Computed values

- Be8Hf3Zr (Fmmm): OFR2 (remark: doubtful: it includes the strain energy of another functional's geometry) excess enthalpy over a mechanical mixture of P6/mmm Be2Hf and P6/mmm Be2Zr 0.833 meV/atom